hexagonal NaPd₃Hg₄Tl(0001) [P6/mmm] / DFT (r2SCAN) / E_surf 0.47 J m⁻²
SnGeTe2 [R3m] / Boltzmann equation in r2SCAN+rVV10 / anisotropy factor κ_lat(max)/κ_lat(min) at T = 300 K from the BTE with the r2SCAN meta-GGA 1.38 / lowest principal lattice thermal conductivity at 300 K from the phonon Boltzmann equation with r2SCAN force constants 1.25 W/mK / r2SCAN BTE mode-averaged phonon linewidth normalized by frequency at 300 K 2.50 % / direction-averaged lattice contribution to the thermal conductivity at 300 K from Boltzmann transport theory at the r2SCAN level 1.57 W/mK
monoclinic Al₂SnO₅ [P2/m] / hybrid DFT (HSE06) / calculated smallest direct band-gap energy E_g,dir 5.25 eV / calculated band gap including spin-orbit coupling 4.82 eV
rhombohedral KGaAl₂SnP₄ [R3m] / r2SCAN+rVV10 / formation enthalpy -0.57 eV atom⁻¹